Crystal & Space group & Functional & Reflectance at a wavelength of 450 nm [%] & Reflectance at a wavelength of 550 nm [%] & Reflectance at a wavelength of 633 nm [%] & Reflectance at a wavelength of 650 nm [%] \\
\hline
ordered CoGa0.5Al0.5 & P4/mmm, No. 123 & DFT (r2SCAN) & 42 & 46 & 49 & 50 \\